Simulation summary

| Formula | Space group | System | Theory | Lowest optical phonon at the zone centre (negative if imaginary) [cm⁻¹] |
|---|---|---|---|---|
| Pb5S4Te | R-3m | - | r²SCAN | 12.10 |
| WSi | P2₁3 | using the CrSi cell parameters | r²SCAN | 141.6 |